Relaxed structures from a DFT study of these cases:
- an As dangling bond (backed by one Al, one Ga and one In) with Se in place of the As near the interface of Al2O3 on As-terminated In0.5Ga0.5As(001)
- an As dangling bond (backed by one Al, one Ga and one In) near the interface of Al2O3 on As-terminated In0.5Ga0.5As(001)

They can include metastable forms and reference structures, such as a clean host or a free molecule. Learned potentials proposed many of the starting structures, and made any amorphous part.

A periodic cell (Al58As55Ga24H3In24O81Se), relaxed in r2SCAN:
246
Lattice="11.849 0 0 0 11.7451 0 -0.5169 -0.4714 31.2563" pbc="T T T"
Se 3.839 4.391 0.081
As 0.897 0.706 0.213
As 7.917 2.085 0.247
As 8.134 7.751 0.251
As 10.68 4.859 0.393
As 0.691 6.539 0.478
As 3.486 9.379 0.641
As 9.611 9.717 0.631
In -0.017 2.762 1.537
In 5.817 8.723 1.528
Ga 2.656 11.497 1.589
Ga 8.521 0.017 1.746
In 5.714 3.023 1.681
Ga 2.635 5.715 1.843
Ga 9.036 5.966 1.85
In 11.707 8.642 1.882
As 4.115 1.342 2.991
As 10.096 1.402 3.09
As 7.412 4.457 3.102
As 4.215 7.168 3.124
As 7.258 10.179 3.201
As 1.438 4.125 3.275
As 1.417 10.154 3.298
As 10.159 7.308 3.511
In 5.663 -0.059 4.62
Ga 8.701 2.837 4.56
Ga 2.826 8.628 4.636
Ga 2.86 2.74 4.667
In 5.728 5.733 4.688
In 11.597 11.636 4.659
In 11.74 5.652 4.761
Ga 8.663 8.767 4.762
As 1.433 1.308 6.117
As 7.332 1.375 6.067
As 10.034 4.241 6.141
As 4.138 10.152 6.113
As 4.183 4.214 6.157
As 1.474 7.193 6.152
As 7.297 7.244 6.158
As 10.052 10.195 6.196
Ga 8.68 -0.074 7.594
In 5.777 2.78 7.642
In 11.684 2.789 7.589
Ga 2.809 5.712 7.595
Ga 8.685 5.762 7.591
In 5.727 8.72 7.639
In 11.682 8.666 7.603
Ga 2.771 11.587 7.604
As 4.152 1.305 9.086
As 10.07 1.343 9.061
As 1.419 4.279 9.059
As 7.34 4.302 9.09
As 4.142 7.188 9.062
As 10.055 7.212 9.072
As 1.42 10.135 9.09
As 7.343 10.197 9.081
In 11.661 -0.127 10.541
Ga 2.786 2.807 10.518
Ga 8.73 2.829 10.514
In 11.633 5.712 10.539
Ga 2.776 8.625 10.536
Ga 8.702 8.717 10.545
In 5.76 -0.124 10.603
In 5.71 5.745 10.573
As 1.392 1.389 11.983
As 7.374 1.417 12.014
As 4.129 4.244 12.047
As 10.082 4.215 12.042
As 1.37 7.176 11.998
As 7.314 7.236 12
As 4.184 10.056 11.987
As 10.084 10.17 12.036
Ga 2.796 -0.151 13.297
Ga 8.663 5.718 13.399
Ga 8.765 -0.013 13.474
Ga 2.677 5.675 13.476
In -0.184 8.66 13.505
In -0.162 2.795 13.597
In 5.798 2.848 13.554
In 5.757 8.647 13.592
As 4.141 1.252 14.785
As 1.431 10.258 14.813
As 4.011 7.118 14.927
As 9.974 7.144 14.87
As 7.419 10.279 14.885
As 10.129 1.345 15.14
As 1.391 4.254 15.136
As 7.322 4.428 15.052
Ga 8.787 8.785 16.311
Ga 2.854 8.864 16.267
In 5.629 -0.198 16.365
Ga 2.785 2.527 16.408
Ga 8.699 2.934 16.463
In 11.527 5.788 16.484
In -0.088 -0.228 16.615
In 5.519 5.726 16.576
As 0.759 7.979 17.498
As 6.587 7.977 17.51
H 8.425 0.334 17.737
As 2.12 0.59 17.787
As 7.317 1.372 17.764
As 4.557 3.522 17.756
As 10.643 9.468 17.925
As 4.67 9.606 17.86
As 9.985 4.514 18.245
H 1.084 7.69 18.95
Al 3.003 3.961 19.44
O 9.604 -0.236 19.742
O 1.401 4.674 19.753
O 6.875 5.902 19.824
Al -0.171 3.756 19.864
Al 6.915 7.85 19.907
O -0.007 1.968 19.968
Al 8.63 5.715 19.974
Al 1.57 1.065 20.084
Al 7.459 1.754 20.194
O 6.937 9.623 20.189
O 4.516 0.363 20.319
O 8.771 7.491 20.401
Al 10.398 1.058 20.501
O 9.129 2.343 20.522
Al 8.33 10.676 20.518
O 2.741 2.507 20.649
O 3.816 5.172 20.56
Al 5.624 10.831 20.625
O 6.092 2.805 20.711
Al 4.493 1.975 20.767
Al 5.471 5.754 20.876
O 7.125 0.176 20.952
Al 2.124 5.851 21.042
O 5.45 7.522 21.085
O 1.143 -0.112 21.288
O 2.63 7.528 21.413
O 11.141 3.875 21.591
O 8.735 4.966 21.605
O 0.38 6.4 21.602
Al 9.845 8.251 21.661
O -0.307 8.901 21.853
O 9.128 9.878 21.881
Al 9.332 3.331 22.018
Al 4.142 8.323 22.014
O 4.732 10.041 22.015
O 10.496 0.749 22.281
O 6.234 5.138 22.407
Al 1.078 7.857 22.402
Al 0.655 10.41 22.377
O 4.409 2.665 22.503
Al 6.175 3.338 22.465
O 1.982 4.773 22.502
O 7.791 2.558 22.647
Al 0.18 4.999 22.631
Al 2.71 3.211 22.753
Al 7.919 5.906 22.923
O 9.286 7.168 22.988
O 1.929 9.399 23.047
Al 9.736 10.859 23.221
Al 11.408 1.851 23.343
O 1.237 2.428 23.312
Al 4.793 10.979 23.58
O 10.096 3.007 23.677
O 4.104 7.718 23.719
O 5.89 0.749 23.751
O 11.411 10.742 23.824
O 8.471 0.029 24.014
Al 7.471 1.486 24.019
O 3.533 0.515 24.112
O 1.239 7.286 24.099
O 7.09 7.069 24.227
O 6.114 3.154 24.316
O 11.443 5.171 24.32
Al 4.632 1.943 24.436
O 8.308 4.859 24.388
O 6.134 10.007 24.369
O 9.058 9.443 24.531
O 3.223 3.306 24.621
Al 8.81 7.721 24.624
Al 2.583 8.562 24.572
Al 5.395 7.184 24.788
Al 9.954 4.301 24.903
O 3.766 9.967 24.851
O -0.041 1.41 25.026
Al 7.714 10.451 24.961
Al 6.679 4.625 25.118
Al 1.52 2.399 25.213
O 5.119 5.479 25.275
Al 0.832 6.058 25.333
Al -0.132 -0.282 25.407
Al 3.018 -0.297 25.668
O 7.893 1.664 25.815
Al 3.611 4.609 25.828
O 1.355 10.737 25.938
O 2.496 5.904 25.955
O 9.573 6.959 25.955
Al 5.318 9.847 25.992
O 0.989 3.709 26.236
O 2.456 1.305 26.27
O 4.934 1.975 26.263
O 5.327 8.088 26.321
O 2.24 8.432 26.332
O 9.858 3.455 26.449
O 10.312 0.031 26.485
Al 9.526 1.663 26.603
O 7.106 10.259 26.597
Al 6.55 2.325 26.771
O 6.811 4.089 26.766
O 0.305 6.69 26.914
O 4.414 11.114 26.875
Al 10.596 7.535 27.235
O 11.145 9.236 27.259
Al 1.14 9.548 27.346
Al 3.487 2.029 27.539
O 3.507 3.851 27.477
Al 2.156 6.971 27.493
Al 1.116 3.659 27.981
Al 10.617 10.806 27.991
Al 5.212 7.613 28.057
Al 9.694 3.706 28.303
O 3.845 6.519 28.283
Al 7.684 10.02 28.262
O 9.374 1.931 28.374
O 6.891 2.03 28.44
Al 6.753 4.837 28.366
O 6.596 6.575 28.427
O 8.397 8.466 28.372
O 0.458 11.112 28.373
O 1.83 2.108 28.592
Al 4.745 11.216 28.643
O 11.358 4.104 28.673
O 1.691 5.295 28.712
O 1.772 8.436 28.67
O 9.044 11.115 28.724
O 8.464 4.904 28.768
O 10.339 6.754 28.829
O 4.705 9.158 28.781
O 4.447 1.332 28.896
Al 3.631 4.882 29.026
O 6.541 11.177 29.013
Al 8.441 6.857 29.089
Al 7.995 0.81 29.211
O 5.414 4.106 29.249
O 2.967 11.032 29.175
Al 1.539 0.451 29.346
Al -0.083 5.733 29.337
Al 3.06 9.272 29.585
Al 5.651 2.353 29.706
H 9.53 9.44 30.46

A periodic cell (Al58As55Ga24H3In24O81Se), relaxed in HSE06:
246
Lattice="11.849 0 0 0 11.7451 0 -0.5169 -0.4714 31.2563" pbc="T T T"
Se 3.85 4.382 0.074
As 0.9 0.706 0.212
As 7.931 2.088 0.245
As 8.138 7.755 0.26
As 10.687 4.85 0.382
As 0.686 6.528 0.468
As 3.48 9.359 0.641
As 9.612 9.707 0.637
In -0.01 2.76 1.533
In 5.818 8.726 1.523
Ga 2.664 11.492 1.581
Ga 8.527 0.014 1.743
In 5.713 3.013 1.672
Ga 2.643 5.716 1.827
Ga 9.039 5.955 1.842
In 11.712 8.631 1.87
As 4.122 1.337 2.987
As 10.105 1.401 3.084
As 7.409 4.446 3.09
As 4.223 7.168 3.113
As 7.257 10.178 3.193
As 1.438 4.13 3.263
As 1.415 10.148 3.285
As 10.166 7.3 3.5
In 5.665 -0.065 4.617
Ga 8.704 2.833 4.555
Ga 2.826 8.624 4.627
In 11.601 11.628 4.649
Ga 2.858 2.738 4.66
In 5.731 5.729 4.676
In 11.742 5.65 4.754
Ga 8.665 8.761 4.753
As 1.428 1.305 6.11
As 7.329 1.371 6.062
As 4.188 4.214 6.148
As 10.04 4.238 6.135
As 1.47 7.191 6.146
As 7.295 7.238 6.149
As 4.142 10.149 6.107
As 10.057 10.191 6.187
Ga 8.681 -0.078 7.589
In 5.777 2.779 7.635
In 11.684 2.785 7.584
Ga 2.809 5.709 7.59
Ga 8.687 5.759 7.587
In 5.728 8.715 7.631
In 11.683 8.665 7.598
Ga 2.772 11.586 7.6
As 4.157 1.305 9.081
As 10.074 1.341 9.058
As 1.415 4.276 9.055
As 7.336 4.3 9.086
As 4.147 7.187 9.058
As 10.06 7.211 9.069
As 1.415 10.133 9.087
As 7.34 10.192 9.075
In 11.661 -0.129 10.539
Ga 2.787 2.807 10.517
Ga 8.729 2.826 10.512
In 11.635 5.712 10.535
Ga 2.777 8.626 10.533
Ga 8.703 8.714 10.544
In 5.762 -0.126 10.595
In 5.711 5.743 10.569
As 1.387 1.389 11.982
As 7.369 1.413 12.013
As 4.135 4.245 12.047
As 10.086 4.217 12.039
As 1.368 7.176 11.998
As 7.309 7.235 11.999
As 4.19 10.058 11.983
As 10.088 10.168 12.036
Ga 2.799 -0.148 13.296
Ga 8.661 5.716 13.397
Ga 8.765 -0.015 13.476
Ga 2.68 5.677 13.478
In -0.182 8.659 13.504
In -0.163 2.797 13.594
In 5.798 2.846 13.552
In 5.756 8.648 13.589
As 4.142 1.257 14.791
As 1.433 10.256 14.81
As 4.017 7.126 14.93
As 9.977 7.145 14.868
As 7.408 10.278 14.887
As 10.133 1.348 15.139
As 1.384 4.258 15.136
As 7.317 4.426 15.053
Ga 8.786 8.787 16.304
Ga 2.854 8.869 16.272
In 5.627 -0.193 16.367
Ga 2.78 2.537 16.41
Ga 8.703 2.938 16.467
In 11.525 5.794 16.484
In -0.077 -0.221 16.601
In 5.517 5.727 16.573
As 0.744 7.991 17.486
As 6.581 7.98 17.51
H 8.431 0.332 17.733
As 2.131 0.582 17.783
As 7.321 1.368 17.764
As 4.568 3.52 17.754
As 10.646 9.482 17.903
As 4.683 9.607 17.859
As 9.996 4.511 18.248
H 1.067 7.702 18.937
Al 3.014 3.95 19.45
O 9.6 -0.234 19.748
O 1.414 4.661 19.762
O 6.883 5.904 19.832
Al -0.16 3.746 19.872
Al 6.918 7.846 19.909
O -0.003 1.959 19.971
Al 8.638 5.716 19.981
Al 1.57 1.047 20.085
Al 7.465 1.743 20.195
O 6.942 9.617 20.196
O 4.518 0.349 20.326
O 8.778 7.49 20.403
Al 10.4 1.054 20.508
O 9.132 2.339 20.526
Al 8.332 10.674 20.52
O 3.827 5.164 20.567
Al 5.627 10.82 20.628
O 2.753 2.494 20.658
O 6.096 2.789 20.716
Al 4.501 1.957 20.776
O 7.123 0.167 20.949
Al 5.479 5.75 20.88
Al 2.136 5.839 21.053
O 5.454 7.515 21.091
O 1.129 -0.13 21.284
O 2.637 7.518 21.419
O 11.152 3.864 21.598
O 8.746 4.96 21.609
O 0.397 6.382 21.61
Al 9.836 8.25 21.67
O -0.312 8.88 21.861
O 9.135 9.881 21.882
Al 9.339 3.324 22.021
Al 4.146 8.315 22.019
O 4.737 10.033 22.021
O 10.499 0.748 22.286
O 6.245 5.126 22.407
Al 1.083 7.844 22.404
Al 0.643 10.394 22.375
O 4.419 2.652 22.508
Al 6.183 3.326 22.467
O 1.997 4.76 22.507
Al 0.198 4.982 22.639
O 7.798 2.55 22.651
Al 2.721 3.198 22.747
Al 7.924 5.891 22.927
O 9.264 7.169 22.99
O 1.921 9.389 23.045
Al 9.731 10.855 23.229
Al 11.419 1.849 23.336
O 1.246 2.427 23.307
Al 4.795 10.972 23.586
O 10.106 3.001 23.676
O 4.105 7.717 23.724
O 5.896 0.743 23.762
O 11.405 10.735 23.826
O 8.469 0.025 24.024
Al 7.472 1.486 24.027
O 3.544 0.507 24.116
O 1.246 7.277 24.099
O 7.083 7.037 24.249
O 6.125 3.149 24.319
O -0.396 5.163 24.326
Al 4.639 1.936 24.442
O 8.319 4.85 24.39
O 6.127 10 24.376
O 9.039 9.437 24.524
O 3.229 3.296 24.617
Al 8.798 7.715 24.628
Al 2.579 8.558 24.569
Al 5.385 7.173 24.796
Al 9.964 4.288 24.902
O 3.763 9.961 24.853
O -0.02 1.403 25.011
Al 7.704 10.448 24.961
Al 6.68 4.633 25.109
Al 1.534 2.392 25.206
O 5.109 5.468 25.271
Al 0.835 6.06 25.338
Al -0.123 -0.281 25.404
Al 3.022 -0.302 25.668
O 7.896 1.665 25.819
Al 3.601 4.599 25.828
O 1.358 10.736 25.94
O 2.496 5.901 25.961
O 9.579 6.976 25.955
Al 5.314 9.837 25.996
O 1.01 3.7 26.232
O 2.466 1.3 26.267
O 4.938 1.979 26.264
O 5.322 8.079 26.325
O 2.229 8.428 26.325
O 9.864 3.449 26.449
O 10.331 0.047 26.489
Al 9.523 1.666 26.612
O 7.102 10.248 26.596
Al 6.552 2.338 26.764
O 6.812 4.101 26.759
O 0.306 6.689 26.921
O 4.415 11.107 26.874
Al 10.599 7.54 27.236
O 11.147 9.24 27.263
Al 1.14 9.546 27.345
Al 3.49 2.026 27.537
O 3.506 3.848 27.477
Al 2.161 6.973 27.491
Al 1.131 3.656 27.976
Al 10.627 10.814 27.989
Al 5.213 7.61 28.062
Al 9.699 3.709 28.306
O 3.845 6.518 28.288
Al 7.687 10.022 28.258
O 9.372 1.937 28.377
O 6.893 2.038 28.432
Al 6.757 4.84 28.362
O 6.596 6.576 28.435
O 8.393 8.47 28.385
O 0.467 11.106 28.376
O 1.839 2.102 28.588
Al 4.751 11.217 28.637
O 11.367 4.103 28.66
O 1.697 5.29 28.712
O 1.785 8.44 28.662
O 9.047 11.12 28.71
O 8.466 4.908 28.762
O 10.338 6.754 28.824
O 4.713 9.157 28.782
O 4.453 1.331 28.891
Al 3.634 4.879 29.022
O 6.547 11.181 29.007
Al 8.441 6.861 29.093
Al 7.992 0.812 29.203
O 5.418 4.108 29.243
O 2.981 11.033 29.182
Al 1.549 0.448 29.346
Al -0.08 5.732 29.32
Al 3.068 9.273 29.584
Al 5.654 2.355 29.695
H 9.51 9.444 30.464
